First-principles data

Calculations on the breaking of the Sc-O bond in a cluster model of Sc₂O₃, ScCl₂(H₂O)-OSc(OH)₂(H₂O), on reaction with HF₂⁻ in the aqueous phase (extra explicit waters: 3, etchant: 1 M, path: new group binds to the metal first) with ωB97M-V/SMD//B3LYP-D4 (remark: this method missed its lab check; the metal has fewer neighbors than in many solids, so may react far more easily than its film; the metal may hold too few waters; ωB97M-V's barriers on metals are below measured ones; forms with a further bridge, which can be much lower, were left out) yield a Gibbs energy barrier at 25 °C (largest rise from the reactants or any minimum reached first) of 54.9 kJ/mol and a log10 of the Eyring rate per bond in s⁻¹ (25 °C, 1 mol/L of etchant) of 3.2. With LC-ωPBE-D3(BJ)/SMD//B3LYP-D4, we obtain for the aqueous cleavage of the Si-O bond of Si(CH3)2F-OSiH3 (a cluster model of a low-k organosilicate) by water (3 further explicit waters, in pure water, an alternative to the lowest path found, associative path) (remark: this method missed its lab check) a Gibbs energy barrier at 25 °C (largest rise from the reactants or any minimum reached first) of 104.4 kJ/mol. With ωB97M-V/C-PCM//B3LYP-D4, we obtain for Si-O bond breaking by HF(aq) in SiO₂ modeled as a Si(OSiH₃)F₂-OSiH₃ cluster (explicit solvation by 2 further H2O, 1 mol dm⁻³ etchant, by an associative mechanism) (remark: this method missed its lab check) a Gibbs energy barrier at 25 °C (largest rise from the reactants or any minimum reached first) of 53.8 kJ/mol and a log10 of the Eyring rate per bond in s⁻¹ (25 °C, 1 mol/L of etchant) of 3.4. Calculations on the aqueous cleavage of the Zn-S bond of Zn(OH)(H2O)2-SH (a cluster model of ZnS) by H3PO4 (3 further explicit waters, etchant at 1 mol/L, a second alternative to the lowest path found, a path on which the metal first binds the new group) with PBE0-D3(BJ)/SMD//B3LYP-D4 (remark: this method missed its lab check; the metal has fewer neighbors than in many solids, so may react far more easily than its film; the metal may hold too few waters; ωB97M-V's barriers on metals are below measured ones) yield a Gibbs energy barrier at 25 °C (largest rise from the reactants or any minimum reached first) of 73.6 kJ/mol. With ωB97M-V/SMD//B3LYP-D4, we obtain for the scission of the Si-N bond of Si(NH₂)(OH)₂-NH₂ (a Si3N4 model cluster) by H₂F₃⁻ in aqueous solution (with 3 extra explicit water molecules and 1 M etchant, via an associative route other than the lowest route identified) (remark: this method missed its lab check; ωB97M-V's Si-N barriers are far below those from measured etch rates) a Gibbs energy barrier at 25 °C (largest rise from the reactants or any minimum reached first) of 33.3 kJ/mol. Calculations on the breaking of the Si-N bond in a cluster model of SiCN, Si(CH₂SiH₃)(OH)₂-NHSiH₃, on reaction with H₂PO₄⁻ in the aqueous phase (explicit solvation by 3 further H2O, 1 mol dm⁻³ etchant, by an associative mechanism) with PBE0-D3(BJ)/SMD//B3LYP-D4 (remark: this method missed its lab check; ωB97M-V's Si-N barriers are far below those from measured etch rates) yield a Gibbs energy barrier at 25 °C (largest rise from the reactants or any minimum reached first) of 58.5 kJ/mol and a log10 of the Eyring rate per bond in s⁻¹ (25 °C, 1 mol/L of etchant) of 2.5. Calculations on the oxidative reaction of H₂O₂ with the Si–H bond of the silicon model cluster SiH(SiH₃)₂–H in aqueous medium (3 extra explicit H2O, [etchant] = 1 M, one-step oxidation, not the lowest path found) with ωB97M-V/SMD//B3LYP-D4 (remark: this method missed its lab check) yield a Gibbs energy barrier at 25 °C (largest rise from the reactants or any minimum reached first) of 158.9 kJ/mol. With r2SCAN-D4/SMD//B3LYP-D4, we obtain for the aqueous cleavage of the Ge-Si bond of GeH2-Si on an edge of a ten-atom cage cut from silicon and capped with H, as on a (100) face, with Si elsewhere (a cluster model of SiGe) by F⁻ (3 additional explicit water molecules, 1 M etchant, direct pathway without adduct formation) (remark: this method missed its lab check; ωB97M-V's barriers for Ge and SiGe are far above those from measured etch rates) a Gibbs energy barrier at 25 °C (largest rise from the reactants or any minimum reached first) of 155.5 kJ/mol and a log10 of the Eyring rate per bond in s⁻¹ (25 °C, 1 mol/L of etchant) of -14.4. With LC-ωPBE-D3(BJ)/SMD//B3LYP-D4, we obtain for the aqueous cleavage of the Al-N bond of AlCl2(H2O)-NH2 (a cluster model of AlN) by acid hydrolysis with H3O⁺ (3 further explicit waters, etchant at 1 mol/L, hydrolysis) (remark: this method missed its lab check; the metal has fewer neighbors than in many solids, so may react far more easily than its film; the metal may hold too few waters; ωB97M-V's barriers on metals are below measured ones) a Gibbs energy barrier at 25 °C (largest rise from the reactants or any minimum reached first) of 60.0 kJ/mol and a log10 of the Eyring rate per bond in s⁻¹ (25 °C, 1 mol/L of etchant) of 2.3. With ωB97M-V/SMD//B3LYP-D4, we obtain for the aqueous oxidation of the Si-P bond of SiH2(OH)-PH2 (a cluster model of phosphorus-doped silicon) by peracetic acid with HF (3 further explicit waters, etchant at 1 mol/L, its parts already together, a second alternative to the lowest path found, multistep oxidation) (remark: this method missed its lab check; the vibrations don't confirm a saddle) a Gibbs energy barrier at 25 °C (largest rise from the reactants or any minimum reached first) of 98.9 kJ/mol. Calculations on HF/H₃O⁺-mediated cleavage of the Nb–N bond in aqueous solution (oxidised niobium nitride surface modelled as a NbO(OH)₂-NHNbO(OH)₂ cluster) (3 more waters included explicitly, 1 mol dm⁻³ etchant with its components already associated, metal first takes up the new ligand) with ωB97M-V/SMD//B3LYP-D4 (remark: this method missed its lab check; the metal has fewer neighbors than in many solids, so may react far more easily than its film; the metal may hold too few waters; ωB97M-V's barriers on metals are below measured ones; forms with a further bridge, which can be much lower, were left out) yield a Gibbs energy barrier at 25 °C (largest rise from the reactants or any minimum reached first) of 29.1 kJ/mol and a log10 of the Eyring rate per bond in s⁻¹ (25 °C, 1 mol/L of preassociated etchant) of 7.7. With PBE0-D3(BJ)/SMD//B3LYP-D4, we obtain for Zr–O bond cleavage in Zr(OH)₃-OZr(OH)₃ (a cluster model of ZrO₂) by F⁻ in aqueous solution (explicit solvation by 6 extra H2O, etchant conc. 1 M, alternate mechanism to the lowest found, via initial addition of the new ligand to the metal) (remark: this method missed its lab check; the metal has fewer neighbors than in many solids, so may react far more easily than its film; the metal may hold too few waters; ωB97M-V's barriers on metals are below measured ones; forms with a further bridge, which can be much lower, were left out) a Gibbs energy barrier at 25 °C (largest rise from the reactants or any minimum reached first) of 50.2 kJ/mol. Calculations on the Ge-Ge bond-breaking attack of OH⁻(aq) on the GeH₂(GeH₃)-GeH₃ cluster model of germanium (2 additional explicit water molecules, 1 M etchant, direct pathway without adduct formation) with ωB97M-V/SMD//B3LYP-D4 (remark: this method missed its lab check; ωB97M-V's barriers for Ge and SiGe are far above those from measured etch rates) yield a Gibbs energy barrier at 25 °C (largest rise from the reactants or any minimum reached first) of 96.9 kJ/mol, a log10 of the Eyring rate per bond in s⁻¹ (25 °C, 1 mol/L of etchant) of -4.2 and a log10 of the second-order Eyring rate constant per bond in L mol⁻¹ s⁻¹ (25 °C, dilute limit) of -4.2. With ωB97M-V/SMD//B3LYP-D4, we obtain for HO₂⁻-mediated Ge–H bond oxidation of the SiGe model cluster Ge(GeH₃)(SiH₃)₂–H in aqueous solution (3 additional explicit water molecules, 1 M etchant, single-step oxidation) (remark: this method missed its lab check; probably too high, as this functional overestimates saddles with a long O-O bond; ωB97M-V's barriers for Ge and SiGe are far above those from measured etch rates) a Gibbs energy barrier at 25 °C (largest rise from the reactants or any minimum reached first) of 130.2 kJ/mol, a log10 of the Eyring rate per bond in s⁻¹ (25 °C, 1 mol/L of etchant) of -10.0 and a log10 of the second-order Eyring rate constant per bond in L mol⁻¹ s⁻¹ (25 °C, dilute limit) of -10.0. Calculations on the aqueous cleavage of the Si-Ge bond of SiH3-GeH3 (a cluster model of SiGe) by water (helped by NH3) (3 further explicit waters, etchant at 1 mol/L, an alternative to the lowest path found, associative path) with r2SCAN-D4/SMD//B3LYP-D4 (remark: this method missed its lab check; ωB97M-V's barriers for Ge and SiGe are far above those from measured etch rates) yield a Gibbs energy barrier at 25 °C (largest rise from the reactants or any minimum reached first) of 70.4 kJ/mol. With r2SCAN-D4/SMD//B3LYP-D4, we obtain for the aqueous cleavage of the In-O bond of In(OH)2(H2O)-OZn(OH)(H2O)2 (a cluster model of an oxide of In, Ga, Zn or Sn, such as IGZO or ITO) by H2O2 (keeping its O-O bond) (extra explicit waters: 3, etchant: 1 M, path: new group binds to the metal first) (remark: this method missed its lab check; the metal has fewer neighbors than in many solids, so may react far more easily than its film; the metal may hold too few waters; ωB97M-V's barriers on metals are below measured ones; forms with a further bridge, which can be much lower, were left out) a Gibbs energy barrier at 25 °C (largest rise from the reactants or any minimum reached first) of 30.2 kJ/mol and a log10 of the Eyring rate per bond in s⁻¹ (25 °C, 1 mol/L of etchant) of 7.5. With r2SCAN-D4/SMD//B3LYP-D4, we obtain for the wet-etch step in which aqueous F⁻ together with NH₄⁺ breaks the Ge-Si bond of Ge(OH)₃-SiH₃ (cluster model for SiGe) (1 M pre-complexed etchant, +3 explicit H2O, associative route, alternative to the lowest route found) (remark: this method missed its lab check; ωB97M-V's barriers for Ge and SiGe are far above those from measured etch rates) a Gibbs energy barrier at 25 °C (largest rise from the reactants or any minimum reached first) of 141.3 kJ/mol. With ωB97M-V/SMD//B3LYP-D4, we obtain for In-P bond breaking by HF(aq) in InP modeled as an In(OH)₂(H₂O)-PH₂ cluster (1 explicit waters added, 1 mol/L etchant, incoming group attaches to the metal first) (remark: this method missed its lab check; the metal has fewer neighbors than in many solids, so may react far more easily than its film; the metal may hold too few waters; ωB97M-V's barriers on metals are below measured ones) a Gibbs energy barrier at 25 °C (largest rise from the reactants or any minimum reached first, even off the path) of 95.7 kJ/mol and a log10 of the Eyring rate per bond in s⁻¹ (25 °C, 1 mol/L of etchant) of -4.0. Calculations on the cleavage of the Si–Si bond in the Si cluster model Si(SiH₃)F₂-SiH₃ by aqueous OH⁻ (1 explicit waters beyond the reactants, c(etchant) = 1 mol/L, associative) with r2SCAN-D4/SMD//B3LYP-D4 (remark: this method missed its lab check; with so few waters the barrier may be far off) yield a Gibbs energy barrier at 25 °C (largest rise from the reactants or any minimum reached first) of 40.3 kJ/mol and a log10 of the Eyring rate per bond in s⁻¹ (25 °C, 1 mol/L of etchant) of 5.7. With ωB97M-V/C-PCM//B3LYP-D4, we obtain for Mo–O bond cleavage in MoO₂(OH)-OMoO₂OH (a cluster model of MoO₃) by Cl⁻ in aqueous solution (explicit solvation by 3 extra H2O, etchant conc. 1 M, alternate mechanism to the lowest found, via initial addition of the new ligand to the metal) (remark: this method missed its lab check; the metal has fewer neighbors than in many solids, so may react far more easily than its film; the metal may hold too few waters; ωB97M-V's barriers on metals are below measured ones; forms with a further bridge, which can be much lower, were left out) a Gibbs energy barrier at 25 °C (largest rise from the reactants or any minimum reached first) of 61.5 kJ/mol. With PBE0-D3(BJ)/SMD//B3LYP-D4, we obtain for the aqueous cleavage of the B-O bond of B(OH)2-OPO(OH)2 (a cluster model of borophosphosilicate glass) by H3PO4 (explicit solvation by 3 further H2O, 1 mol dm⁻³ etchant, by an associative mechanism) (remark: this method missed its lab check; a lower path may exist) a Gibbs energy barrier at 25 °C (largest rise from the reactants or any minimum reached first) of 24.7 kJ/mol and a log10 of the Eyring rate per bond in s⁻¹ (25 °C, 1 mol/L of etchant) of 8.5. With PBE0-D3(BJ)/SMD//B3LYP-D4, we obtain for the NbO(OH)₂-NHNbO(OH)₂ + H₃PO₄ reaction in water (Nb–N cleavage, cluster model of an oxidized Nb nitride surface) (extra explicit waters: 3, etchant: 1 M, path: new group binds to the metal first) (remark: this method missed its lab check; the metal has fewer neighbors than in many solids, so may react far more easily than its film; the metal may hold too few waters; ωB97M-V's barriers on metals are below measured ones; forms with a further bridge, which can be much lower, were left out) a Gibbs energy barrier at 25 °C (largest rise from the reactants or any minimum reached first) of 37.4 kJ/mol and a log10 of the Eyring rate per bond in s⁻¹ (25 °C, 1 mol/L of etchant) of 6.2. With r2SCAN-D4/SMD//B3LYP-D4, we obtain for the aqueous cleavage of the Si-Sb bond of Si(OH)3-SbH2 (a cluster model of antimony-doped silicon) by HF (3 further explicit waters, etchant at 1 mol/L, associative path) (remark: this method missed its lab check) a Gibbs energy barrier at 25 °C (largest rise from the reactants or any minimum reached first) of 46.5 kJ/mol and a log10 of the Eyring rate per bond in s⁻¹ (25 °C, 1 mol/L of etchant) of 4.6. With r2SCAN-D4/SMD//B3LYP-D4, we obtain for the aqueous cleavage of the Si-O bond of Si(CH2CH2CF3)(CH3)2-OSiH3 (a cluster model of a silylated oxide or low-k film) by H3PO4 (3 further explicit waters, etchant at 1 mol/L, direct path with no adduct) (remark: this method missed its lab check) a Gibbs energy barrier at 25 °C (largest rise from the reactants or any minimum reached first) of 103.6 kJ/mol and a log10 of the Eyring rate per bond in s⁻¹ (25 °C, 1 mol/L of etchant) of -5.4. Calculations on the aqueous cleavage of the Si-O bond of SiF3-OGa(OH)2(H2O) (a cluster model of a silicate of Ga) by HF (3 further explicit waters, etchant at 1 mol/L, associative path) with ωB97M-V/C-PCM//B3LYP-D4 (remark: this method missed its lab check; the metal has fewer neighbors than in many solids, so may react far more easily than its film; the metal may hold too few waters; forms with a further bridge, which can be much lower, were left out) yield a Gibbs energy barrier at 25 °C (largest rise from the reactants or any minimum reached first) of 37.6 kJ/mol and a log10 of the Eyring rate per bond in s⁻¹ (25 °C, 1 mol/L of etchant) of 6.2. With LC-ωPBE-D3(BJ)/SMD//B3LYP-D4, we obtain for the breaking of the Si-O bond in a cluster model of SiO₂, Si(OH)₂F-OSiH₃, on reaction with OH⁻ in the aqueous phase (explicit solvation by 4 further H2O, 1 mol dm⁻³ etchant, by an associative mechanism) (remark: this method missed its lab check) a Gibbs energy barrier at 25 °C (largest rise from the reactants or any minimum reached first) of 61.5 kJ/mol and a log10 of the Eyring rate per bond in s⁻¹ (25 °C, 1 mol/L of etchant) of 2.0. Calculations on Si-O bond breaking by H₃PO₄(aq) in SiO₂ modeled as a Si(OH)₃-OSiH₃ cluster (with 4 extra explicit water molecules and 1 M etchant, via an associative route other than the lowest route identified) with PBE0-D3(BJ)/SMD//B3LYP-D4 (remark: this method missed its lab check) yield a Gibbs energy barrier at 25 °C (largest rise from the reactants or any minimum reached first) of 75.6 kJ/mol. With LC-ωPBE-D3(BJ)/SMD//B3LYP-D4, we obtain for the aqueous cleavage of the Si-Ge bond of Si(OH)2-Ge on an edge of a ten-atom cage cut from silicon and capped with H, as on a (100) face, with Si elsewhere (a cluster model of SiGe) by OH⁻ (3 further explicit waters, etchant at 1 mol/L, associative path) (remark: this method missed its lab check; ωB97M-V's barriers for Ge and SiGe are far above those from measured etch rates) a Gibbs energy barrier at 25 °C (largest rise from the reactants or any minimum reached first) of 66.3 kJ/mol and a log10 of the Eyring rate per bond in s⁻¹ (25 °C, 1 mol/L of etchant) of 1.2. Calculations on Hf-O bond scission in Hf(OSiH₃)₂(OH)-OSiH₃ (Hf silicate cluster model) by aqueous HF in the presence of H₃O⁺ (3 additional H2O treated explicitly, pre-associated etchant at 1 mol dm⁻³, initial addition of the new group to the metal as an alternative to the lowest route found) with LC-ωPBE-D3(BJ)/SMD//B3LYP-D4 (remark: this method missed its lab check; the metal has fewer neighbors than in many solids, so may react far more easily than its film; the metal may hold too few waters; ωB97M-V's barriers on metals are below measured ones; forms with a further bridge, which can be much lower, were left out) yield a Gibbs energy barrier at 25 °C (largest rise from the reactants or any minimum reached first) of 37.1 kJ/mol. Calculations on the rupture of the Si–N linkage of Si(NH₂)F₂-NHSiH₃, a molecular model of silicon nitride, by HF together with H₃PO₄ in aqueous medium (reactants plus 3 explicit H2O, preformed etchant complex conc. 1 M, associative mechanism) with ωB97M-V/SMD//B3LYP-D4 (remark: this method missed its lab check; probably overstates the barrier, as another protonated group would leave first; ωB97M-V's Si-N barriers are far below those from measured etch rates) yield a Gibbs energy barrier at 25 °C (largest rise from the reactants or any minimum reached first) of 86.5 kJ/mol and a log10 of the Eyring rate per bond in s⁻¹ (25 °C, 1 mol/L of preassociated etchant) of -2.4. Calculations on the Si(NH₂)(OH)₂-NHSiH₃ + NH₄⁺/HF₂⁻ reaction in water (Si–N cleavage, silicon nitride cluster model) (microsolvated with 3 more H2O, 1 mol/L etchant, pre-formed etchant complex, another alternative beyond the first, associative) with ωB97M-V/C-PCM//B3LYP-D4 (remark: this method missed its lab check; ωB97M-V's Si-N barriers are far below those from measured etch rates) yield a Gibbs energy barrier at 25 °C (largest rise from the reactants or any minimum reached first) of 59.1 kJ/mol. With LC-ωPBE-D3(BJ)/SMD//B3LYP-D4, we obtain for the aqueous cleavage of the Al-O bond of Al(OH)2(H2O)-OSi(OH)3 (a cluster model of a silicate of Al) by H2O2 (keeping its O-O bond) (3 further explicit waters, etchant at 1 mol/L, a path on which the metal first binds the new group) (remark: this method missed its lab check; the metal has fewer neighbors than in many solids, so may react far more easily than its film; the metal may hold too few waters; ωB97M-V's barriers on metals are below measured ones; forms with a further bridge, which can be much lower, were left out) a Gibbs energy barrier at 25 °C (largest rise from the reactants or any minimum reached first) of 52.7 kJ/mol and a log10 of the Eyring rate per bond in s⁻¹ (25 °C, 1 mol/L of etchant) of 3.6.